With HSE06//r2SCAN+rVV10, we obtain for initially bare Si(111), with adatoms and rest atoms (2×2), after adsorbing 3.9 H per nm² (1.53 nm² cell) (remark: r2SCAN+rVV10 missed its lab check on level shifts) a vacuum level shift relative to the unmodified surface, referenced to the electrostatic potential deep in the slab of -0.35 eV.